First-principles data

P located at the Σ5 (001) twist grain boundary of fcc Ir, one solute per 0.74 nm² of boundary area
functional: r²SCAN
remark: not checked against measurements
free-surface segregation energy, ΔE$_{seg}$^FS, relative to substitutional solute in bulk Ir, with the solute where cleavage leaves it (negative = segregation favored): -3.73 eV